[ωB97M-V//r2SCAN+rVV10] amorphous SiO₂ with 4.1 OH per 100 Å² of surface, reaction O-[C5H13O2Si]* + HfCl4 → O-HfCl3* + [C5H13O2Si]Cl at a full inhibitor layer of trimethoxy(propyl)silane (bound by Si(nPr)(OMe)3 + H* → SiC5H13O2* + CH4O; 2.8 per nm²), less one molecule per cell,, slab cell with a surface area of 1.45 nm² (remark: not checked against measurements; one patch of a glass that a learned potential made; the slab has a lower form): reaction energy from the separated reactants to the adsorbed products = -0.64 eV
[r2SCAN] amorphous InGaZnO4 of low density (5.53 g/cm³), O atom (bonded to 1 In, 1 Ga and 1 Zn; 2.54 Å from the defect) at an O vacancy (charge +2; the missing O was bonded to 2 In and 1 Ga; nearest metals In at 2.2 Å, Ga at 2.3 Å, In at 2.4 Å, In at 3.3 Å and Ga at 3.6 Å) (remark: not checked against measurements; a learned potential made the glass; without the cell's charged background, about 0.2 eV higher per unit of positive charge; with the core hole its sign may differ): O 1s XPS binding energy shift (initial-state approximation) referenced to the mean of all O sites in the defect-free film = 0.34 eV, initial-state O 1s core-level binding energy shift relative to the same atom in the defect-free structure = 0.31 eV